DFT results

Crystal, Space group, Case, Method, Remark, Result, lab value
LaLu3As4, "Cmmm, No. 65", -, DFT-r2SCAN, -, "near-Fermi-level density of states (DOS, window half-width ≈ 0.2 eV) 0.073 states/eV per atom", -
Pt2Ni3Ge4, "P3m1, No. 156", -, DFT-r2SCAN, -, D_calc 10.75 g cm⁻³; average nearest-neighbor distance 2.437 Å; a-axis lattice constant 3.851 Å; lattice constant c 10.30 Å; first-shell ⟨d⟩ at the Ge site 2.541 Å, -
CrV2CN2, "Fmmm, No. 69", +1% biaxial strain in the (001) plane, DFT-PBEsol, -, "near-Fermi-level density of states (DOS, window half-width ≈ 0.4 eV) 0.741 states/eV per atom; highest spin magnetic moment among all atomic sites 1.270 μ_B; ΔE vs. the undeformed cell 3.707 meV atom⁻¹; avg. in-plane stress (+ = tension) 7.146 GPa", -
LaZnGeI, "R-3m, No. 166", +2.4% biaxial strain in the (0001) plane, r2SCAN+D3(BJ), -, atomic volume 29.9 A^3/atom, -
In5Zn, Pmma, -, optPBE-vdW, doubtful: it includes the strain energy of another functional's geometry, formation enthalpy 0.05 eV atom⁻¹, -
U2Ir2Ga, "P4/mbm, No. 127", -, DFT-r2SCAN, doubtful: it includes the strain energy of another functional's geometry, formation enthalpy -0.62 eV atom⁻¹, -
CeCoAs2, "P4/nmm, No. 129", on the lattice of CePdAs2, DFT-PBEsol, -, degree of spin polarisation around E_F 14.83 %; highest spin magnetic moment among all atomic sites 0.685 μ_B, -
AlTeF, "P-1, No. 2", -, vdW-DF, -, m_e* 0.38 m₀, -
andalusite (Al2SiO5), -, at 16 GPa, evGW@r2SCAN, -, calculated bandgap energy 8.81 eV, "Al2SiO5 (andalusite, Pnnm) at ambient pressure: band gap 9.2 eV (300 K, normal-incidence specular reflectance)"
BaCuSeF, P4/nmm, -, PET-OMat-S (machine-learned potential), -, atomic volume 21.0 A^3/atom, -
Y2Pt4ZnGa3, "P-4m2, No. 115", "-3.6% uniaxial strain along [110], other dimensions held", DFT (LDA), -, "near-Fermi-level density of states (DOS, window half-width ≈ 0.2 eV) 0.427 states/eV per atom", -
TiIrO3, "R3c, No. 161", -, PET-OMat-S (machine-learned potential), without LO-TO splitting, ω_max(Γ) 536 cm-1, -
ordered Ba2HgAs0.5P1.5, "P1, No. 1", P1 order with 44% unlike pairs, DFT-HSE06, -, atomic volume 31.1 A^3/atom, -
GaAlO3, "R3m, No. 160", -, DFT-PBEsol, -, G_VRH 102.2 GPa; modulus of elasticity (Hill average) 264.6 GPa; elastic stiffness c11 362.1 GPa; elastic stiffness c12 207.3 GPa; elastic stiffness c13 107.7 GPa, -
W3Au, "Pm-3n, No. 223", +1.6% uniaxial strain along [111], HISS, doubtful, "near-Fermi-level density of states (DOS, window half-width ≈ 0.2 eV) 0.560 states/eV per atom", -
Pb4GeSe2Te3, I4mm, -, r2SCAN+rVV10, -, formation enthalpy -0.43 eV atom⁻¹, -
IrNiCu2, "C2/m, No. 12", +1% biaxial strain in the (100) plane, DFT-r2SCAN, -, a-axis lattice constant 8.543 Å; lattice parameter b 2.592 Å; lattice constant c 4.479 Å; D_calc 12.90 g cm⁻³; average nearest-neighbor distance 2.550 Å; distance from nickel to the closest atom in its first coordination shell 2.541 Å, -
Pb2BiNbO6, "C2/m, No. 12", -, WC, -, atomic volume 15.1 A^3/atom, -
Ni2CoCuIn2, "P3m1, No. 156", -, DFT-PBEsol, -, a-axis lattice constant 4.223 Å; lattice constant c 5.205 Å; D_calc 9.700 g cm⁻³; average nearest-neighbor distance 2.541 Å; distance from copper to the closest atom in its first coordination shell 2.589 Å; longest Cu–X distance (X = first-shell neighbor) 2.940 Å, -
BaAl2PbO6, "R-3, No. 148", -, DFT-r2SCAN, -, atomic volume 14.9 A^3/atom, -
CdTeMoO6, "P-421m, No. 113", -, r2SCAN+rVV10, -, a-axis lattice constant 5.261 Å; lattice constant c 8.994 Å; D_calc 5.763 g cm⁻³; average nearest-neighbor distance 1.862 Å; distance from molybdenum to the closest atom in its first coordination shell 1.713 Å; longest Mo–X distance (X = first-shell neighbor) 1.863 Å, "a = 5.284 Å (tetragonal), density 5.682 g/cm³ (tetragonal, X-ray density)"
La4PdPt3Si4, "P1, No. 1", Cm order, DFT-r2SCAN, -, atomic volume 22.3 A^3/atom, -
Fe13Ge3, "Pm-3m, No. 221", +1.5% uniaxial strain along [111], DFT-HSE06, -, total magnetic moment per atom 2.35 μB per atom, -
ordered Hf0.5Zr0.5CoZn, "Amm2, No. 38", -, PET-OMat-S (machine-learned potential), -, atomic volume 15.3 A^3/atom, -
Mn2SnPb3, "Fmm2, No. 42", -1.2% biaxial strain in the (001) plane, DFT-r2SCAN, -, total magnetic moment per atom 1.14 μB per atom, -
RuNi3Cu3Al, R3m, -, DFT-PBEsol, -, "near-Fermi-level density of states (DOS, window half-width ≈ 0.2 eV) 0.935 states/eV per atom", -
ordered Cs0.5Na1.5S, "P-4m2, No. 115", -, SevenNet-0 (machine-learned potential), -, lowest zone-centre optic mode frequency (negative when imaginary) -54.76 cm-1, -
ZrMoSnS6, "Cm, No. 8", -, r2SCAN+D3(BJ), -, atomic volume 21.1 A^3/atom, -
CdTiO3, Pnma, -, MVS, -, strong-absorption onset (α = 10 μm⁻¹) 3.034 eV; reflectivity at 589 nm 20.53 %; n at 589 nm 2.657; extinction coefficient k at 589 nm 0.000; n at 193 nm 1.855; extinction coefficient k at 193 nm 1.129, -
rosiaite-type PbSb2O6, -, -, PBE0@PBE, -, calculated direct band gap 4.407 eV, -
ordered Ba0.5Sr0.5O, "P-6m2, No. 187", -1% uniaxial strain along [11-20], DFT-PBEsol, -, atomic volume 18.1 A^3/atom, -
SrP6, "Fddd, No. 70", -, PET-OMat-S (machine-learned potential), doubtful: it relaxed to a cell whose proportions differ from the given one's by over 8%, formation enthalpy -0.16 eV atom⁻¹, -